compound & system & theory & remark & platinum-carbon distance in the activated complex (bond being broken) [angstrom] & TS imaginary mode frequency with a frozen slab (absolute value) [cm-1] & Bader charge on the adsorbate in the transition state (net) [e] & ΔE_ZPE‡ for the forward reaction [eV] \\
\hline
the reaction Pt(CH3)3(Cp)* → Pt(CH3)2(Cp)* + CH3* on Si-terminated PtSi(011) (axes b < a < c) precovered with 17.7 Pt per nm² & 1.58 nm² cell & rev-vdW-DF2 & the barrier may be far too high, as the path may not begin at the reactant's lowest pose & 2.21 & 306 & 0.28 & -0.11 \\